{"formula": "Al4Rh5Zr", "case": "thin (101)-oriented layer, with a thickness of about 9 Å, orientation given in the ordered crystal's own axes", "xc": "DFT-PBEsol", "density of states within about 0.2 eV of the Fermi level [states/eV per atom]": 0.426}
{"formula": "monoclinic BiSrO2Br", "sg": "P21/m", "case": "substitutional Ti impurity at the Bi site (Ti_Bi), substitution level 1/6", "xc": "DFT-PBEsol", "substitution energy [eV]": -2.8}
{"formula": "Ti5Pd3", "sg": "P4/mmm", "case": "(110) surface, 6.1 Å film", "xc": "vdW-DF2", "work function [eV]": 3.7}
{"formula": "trigonal Zn4Mg4S5Te3", "sg": "P3m1", "case": "neutral antisite Zn on the Te sublattice (Zn_Te) (site 2 of 3), 64-atom simulation cell", "xc": "DFT-HSE06", "mean outward shift of the defect site's first shell of neighbours [Å]": -0.042, "largest shift of a host atom [Å]": 0.206}
{"formula": "Sc3Zr", "sg": "P4/mmm", "case": "(110) surface, 11.3 Å film", "xc": "DFT-HSE06", "density of states within about 0.2 eV of the Fermi level [states/eV per atom]": 1.097}
{"formula": "tetragonal GaIr2Ta", "sg": "P4/mmm", "case": "neutral interstitial H (H_i), 32-atom supercell, elemental reference states", "xc": "DFT-PBEsol", "formation energy [eV]": 0.0}
{"formula": "trigonal MgCa2BaSi2O8", "sg": "P-3", "case": "substitutional Ag impurity at the Ca site (Ag_Ca), substitution level 1/6", "xc": "r2SCAN0", "calculated widest gap near the Fermi level [eV]": 5.034, "calculated gap between filled and empty levels [eV]": 2.027, "net spin moment of the cell [μB]": 1, "largest spin moment on one atom [μB]": 0.538}
{"formula": "triclinic Ni7PdFe4", "sg": "P-1", "xc": "DFT-PBEsol", "bulk modulus [GPa]": 212}